DFT results

Within RPBE + harmonic transition-state theory on rescaled r2SCAN geometries and vibrations, one chlorine atom introduced into the amorphous Ru72B28 structure (average over structural realizations, tunnelling omitted) (remark: not checked against measurements; a most stable site has a host atom moved to another place, and a lower one may have been missed; one hop may have a higher saddle; mostly host atoms move at a saddle, so the prefactor is poor; leaves out a cell with no converged saddle; for H in metallic glasses such barriers are mostly above the measured ones; a learned potential made the glass; may be off by several orders of magnitude) is found to have a log₁₀ D (D in m²/s) at 25 °C of -47.9, a log₁₀ D (D in m²/s) at 100 °C of -39.7 and a log₁₀ D (D in m²/s) at 400 °C of -25.1.
Within r2SCAN + harmonic transition-state theory, one carbon atom introduced into the amorphous Ir45Ta55 structure (average over structural realizations, tunnelling omitted) (remark: not checked against measurements; for H in metallic glasses such barriers are mostly above the measured ones; a learned potential made the glass; may be off by several orders of magnitude) is found to have a log₁₀ D (D in m²/s) at 25 °C of -53.9, a log₁₀ D (D in m²/s) at 100 °C of -44.4 and a log₁₀ D (D in m²/s) at 400 °C of -27.5.
Br migration by the interstitial mechanism in MoN (Pnma) (at rest Br takes a site of N and pushes that atom out, in the fastest direction, along [010]) was studied in RPBE + harmonic transition-state theory on rescaled r2SCAN geometries and vibrations (remark: not checked against measurements; the small cell strains the interstitial, raising its energy; the small cell strains the saddle, raising its energy; the barrier along one axis is at rougher settings; one hop wasn't confirmed by a DFT saddle, so a barrier may be higher; a lower path may have been missed; most of the impurity would be trapped at vacancies, so a measured diffusivity would be lower), where its log10 of the diffusion coefficient in m²/s at 100 °C equals -67.6, its log10 of the diffusion coefficient in m²/s at 400 °C equals -40.6, its log10 of the diffusion coefficient in m²/s at 800 °C equals -28.1, its diffusion Ea (local Arrhenius slope, 400 °C) equals 4.48 eV and its log10 of the diffusion pre-exponential factor D0 (m²/s) at 400 °C equals -7.1.
Within r2SCAN+rVV10 + harmonic transition-state theory on rescaled r2SCAN geometries and vibrations, Br_i migration in tantalum monocarbide (Fm-3m) (in its equilibrium configuration Br kicks out a host C atom and occupies its site) (remark: not checked against measurements; the small cell strains the interstitial, raising its energy; the small cell strains the saddle, raising its energy; a lower path may have been missed; most of the impurity would be trapped at vacancies, so a measured diffusivity would be lower) is found to have a log10 of the diffusion coefficient in m²/s at 100 °C of -69.8, a log10 of the diffusion coefficient in m²/s at 400 °C of -42.0, a log10 of the diffusion coefficient in m²/s at 800 °C of -29.2, a diffusion Ea (local Arrhenius slope, 400 °C) of 4.62 eV and a log10 of the diffusion pre-exponential factor D0 (m²/s) at 400 °C of -7.5.
Within r2SCAN+rVV10 + harmonic transition-state theory on rescaled r2SCAN geometries and vibrations, P migration by the interstitial mechanism in TaN (P-6m2) (at rest P takes a site of N and pushes that atom out, in the fastest direction, within the (001) plane) (remark: not checked against measurements; the small cell strains the interstitial, raising its energy; the small cell strains the saddle, raising its energy; a lower path may have been missed; most of the impurity would be trapped at vacancies, so a measured diffusivity would be lower) is found to have a log10 of the diffusion coefficient in m²/s at 100 °C of -58.4, a log10 of the diffusion coefficient in m²/s at 400 °C of -35.2, a log10 of the diffusion coefficient in m²/s at 800 °C of -24.6, a diffusion Ea (local Arrhenius slope, 400 °C) of 3.84 eV and a log10 of the diffusion pre-exponential factor D0 (m²/s) at 400 °C of -6.5.
Within RPBE + harmonic transition-state theory on rescaled r2SCAN geometries and vibrations, O_i migration in molybdenum phosphide (P-6m2) (fast-diffusion direction, almost isotropic) (remark: not checked against measurements) is found to have a log10 of the diffusion coefficient in m²/s at 100 °C of -34.1, a log10 of the diffusion coefficient in m²/s at 400 °C of -21.4, a log10 of the diffusion coefficient in m²/s at 800 °C of -15.4, a diffusion Ea (local Arrhenius slope, 400 °C) of 2.12 eV and a log10 of the diffusion pre-exponential factor D0 (m²/s) at 400 °C of -5.5.
Within RPBE + harmonic transition-state theory on rescaled r2SCAN geometries and vibrations, F_i migration in RuTi (Pm-3m) (remark: not checked against measurements; most of the impurity would be trapped at vacancies, so a measured diffusivity would be lower) is found to have a log10 of the diffusion coefficient in m²/s at 100 °C of -13.6, a log10 of the diffusion coefficient in m²/s at 400 °C of -10.8, a log10 of the diffusion coefficient in m²/s at 800 °C of -9.6, a diffusion Ea (local Arrhenius slope, 400 °C) of 0.45 eV and a log10 of the diffusion pre-exponential factor D0 (m²/s) at 400 °C of -7.5.
Within r2SCAN + harmonic transition-state theory, one chlorine atom introduced into the amorphous Ti35Si22N43 structure (average over structural realizations, tunnelling omitted) (remark: not checked against measurements; a site's energy may be too low, if the glass itself settled; a most stable site has a host atom moved to another place, and a lower one may have been missed; mostly host atoms move at a saddle, so the prefactor is poor; the glass itself settled at a site, which makes this unsure; the chain of hops may not join up in DFT; for H in metallic glasses such barriers are mostly above the measured ones; a learned potential made the glass; may be off by several orders of magnitude) is found to have a log₁₀ D (D in m²/s) at 25 °C of -73.7, a log₁₀ D (D in m²/s) at 100 °C of -60.3 and a log₁₀ D (D in m²/s) at 400 °C of -36.5.
Within r2SCAN + harmonic transition-state theory, Br_i migration in Ru2Al3 (I4/mmm) (along [001], the slowest diffusion direction) (remark: not checked against measurements; the small cell strains the interstitial, raising its energy; the small cell strains the saddle, raising its energy; most of the impurity would be trapped at vacancies, so a measured diffusivity would be lower; reaching this path from the most stable site may cost more) is found to have a log10 of the diffusion coefficient in m²/s at 100 °C of -48.7, a log10 of the diffusion coefficient in m²/s at 400 °C of -29.5, a log10 of the diffusion coefficient in m²/s at 800 °C of -20.6, a diffusion Ea (local Arrhenius slope, 400 °C) of 3.18 eV and a log10 of the diffusion pre-exponential factor D0 (m²/s) at 400 °C of -5.6.